DFT results

Calculations on P on the Sb site (next to 1 Al and 3 In) in monoclinic InAlAsSb (space group Pm, monoclinic) (substituted fraction x = 1/6) with DFT (LDA) yield a substitution energy E_sub of -0.53 eV. With DFT-PBEsol, we obtain for N substituting for C (next to 1 H) in LiC2HO2 (space group P-1) (1 in 12) a substitution energy E_sub of -0.57 eV. With DFT-PBEsol, we obtain for a neutral Te vacancy (site 4 of 4) in In7GaTe8 (space group C2) (32-atom cell, from the pure elements) a ΔE_f of 1.44 eV. Calculations on a neutral P interstitial in InB4P5 (space group Cm) (30-atom cell, from the pure elements) with DFT-PBEsol yield a ΔE_f of 2.90 eV. With rVV10, we obtain for hexagonal Mo₂SSe₂Te (space group P6̄m2, hexagonal) a ΔE_f of -0.54 eV/atom. Calculations on the (010) surface plane of monoclinic Ta₂Co₃Cu₃ (space group Cm, monoclinic) (film 7.2 angstroms in thickness) with DFT-r2SCAN (remark: doubtful: it includes the strain energy of another functional's geometry) yield a γ_surf of 2.50 J m-2. Calculations on a neutral Si vacancy (site 1 of 2) in SrSi2 (space group R-3m) (24-atom cell) with r2SCAN+SOC yield an electronic DOS in a window of about ±0.4 eV centered on the Fermi energy of 0.235 states/eV per atom. With evGW0@r2SCAN, we obtain for In substituting for Tl in Rb2NaTlF6 (space group Fm-3m) (1 in 4) a calculated maximum bandgap in the neighbourhood of the Fermi energy of 8.060 eV and a calculated highest occupied to lowest unoccupied eigenvalue gap of 8.060 eV. Calculations on orthorhombic PtPd₅Cu₆ (space group Cmmm, orthorhombic) with DFT-PBEsol yield a B_0 of 192 GPa. Calculations on rhombohedral Li₂CaAg₂As₂ (space group R3̄m, rhombohedral) with DFT-r2SCAN yield an electronic DOS in a window of about ±0.2 eV centered on the Fermi energy of 0.072 states/eV per atom. With DFT (LDA), we obtain for cubic TiRhCoZn (space group F4̄3m, cubic) an electronic DOS in a window of about ±0.2 eV centered on the Fermi energy of 0.209 states/eV per atom and an average v_F of 3.641 10⁵ m/s. With DFT-r2SCAN, we obtain for neutral antisite Mn on the Ti sublattice in orthorhombic InMnTiS₃ (space group Cmcm, orthorhombic) (36-atom supercell) (remark: not the ground state; doubtful) a mean outward relaxation of the nearest neighbours around the defect of 0.066 Å and a maximum host-atom displacement Δr_max of 0.199 Å. With DFT-r2SCAN, we obtain for Se on the P site in triclinic Sc₆P₂Te₃S (space group P1̄, triclinic) (substituted fraction x = 1/6) an electronic DOS in a window of about ±0.4 eV centered on the Fermi energy of 0.461 states/eV per atom. Calculations on monoclinic RhCo (space group C2/m, monoclinic) with MACE-MPA-0 (machine-learned potential) yield a B_0 of 220 GPa. Calculations on tetragonal TaRuO₄ (space group I4₁md, tetragonal) with MACE-MPA-0 (machine-learned potential) (remark: without LO-TO splitting) yield a maximum zone-center phonon frequency (no LO-TO splitting) of 755 cm-1. Calculations on tetragonal SrPdRhGe₂ (space group P4/nmm, tetragonal) with HSEsol yield an electronic DOS in a window of about ±0.4 eV centered on the Fermi energy of 0.338 states/eV per atom.